Simulation summary

compound, theory, remark, rate per path of hopping in the easiest direction (25 °C) [s⁻¹], rate per path of hopping in the easiest direction (100 °C) [s⁻¹], rate per path of hopping in the easiest direction (250 °C) [s⁻¹], rate per path of hopping in the easiest direction (400 °C) [s⁻¹]
a single Os adatom on Mo(110), transition-state theory on r2SCAN+rVV10, this method missed its lab check on barriers, 0.0061, 4.6, 8900, 590000
one adsorbed Ag atom on an Cu(110) substrate, transition-state theory on RPBE with r2SCAN+rVV10's prefactor, the same calculation in r2SCAN+rVV10 missed its lab check on barriers, 1.8e+08, 1.2e+09, 9.3e+09, 3e+10
a single Y adatom on Ag(111), transition-state theory on RPBE with r2SCAN+rVV10's prefactor, "the same calculation in r2SCAN+rVV10 missed its lab check on barriers; only a scale, as the barrier is under 3 kT", 1.2e+12, 1.3e+12, 1.4e+12, 1.4e+12